DFT results

MgGaAlSeSTe₂ (space group P1), (010) in-plane biaxial strain of +1% by WC → calculated E_gap 1.65 eV
Cs₂YbCl₄ (space group I4/mmm), biaxially strained by +1.5% in the (001) plane, cell otherwise fixed by DFT-LDA → calculated E_gap 0.54 eV